Calculated properties

AgInSTe [R3m] was studied in DFT-LDA, where its DOS within ~0.4 eV of EF equals 0.347 states/eV per atom.
Within DFT-LDA, CoNiAu2Cu2In2 [P-4m2] (1 + 1 superlattice) (remark: not the ground state) is found to have a DOS within ~0.4 eV of EF of 0.601 states/eV per atom, a spin polarization around the Fermi energy of -26.20 % and a largest local magnetic moment (spin contribution) of 0.849 Bohr magnetons.